Computed values

## monoclinic HfO2(010) slab contacted on both sides by TiN(001), with a surplus of 3.7 O atoms nm⁻², Ti atom (bonded to 1 O at 1.92 Å, 4 N at 1.94 to 2.13 Å and 1 F at 2.33 Å; bonded to the added F; in the electrode's outer plane) at F on N's site (in the electrode's outer plane) in a stack
PBEsol ΔSCF on r2SCAN geometries results
remark: atoms' shifts narrowly missed their lab check; one small model of the interface
Ti 2p core-level shift (CLS) referenced to the same atom in the defect-free cell: -0.18 eV
initial-state contribution to the Ti 2p core-level shift relative to the same atom without the defect: -0.21 eV
Ti 2p ΔBE, final-state part (with defect minus without, same atom): 0.03 eV

## a-HfO2/a-SiO2 MIM structure (TiN(001) electrodes, added O dose of 1.7 × 10¹⁴ atoms/cm²), Ti atom (bonded to 1 C at 1.87 Å and 5 N at 2.11 to 2.35 Å; bonded to the added C; in the electrode's outer plane against the amorphous HfO2) at C on O's site (2.1 Å into the amorphous HfO2 from the electrode's outer plane) in a stack
PBEsol ΔSCF on r2SCAN geometries results
remark: atoms' shifts narrowly missed their lab check; one small model of the interface; includes a wider rearrangement of the stack
Ti 2p core-level shift (CLS) referenced to the same atom in the defect-free cell: -0.34 eV
initial-state contribution to the Ti 2p core-level shift relative to the same atom without the defect: -0.89 eV
Ti 2p ΔBE, final-state part (with defect minus without, same atom): 0.55 eV

## anatase titanium dioxide in I4_1/amd, Zn-on-Ti substitution, charge -2, atom: Ti with 6 O at 1.86 to 2.03 Å, 3.0 Å from the defect
r2SCAN ΔSCF results
remark: such values missed their lab check, which had only other elements
Ti 2p XPS chemical shift relative to the defect-free host: -0.34 eV
initial-state component of the titanium 2p XPS chemical shift, referenced to the defect-free host: -0.37 eV
ΔEB(Ti 2p) due to final-state effects (vs. the pristine host): 0.03 eV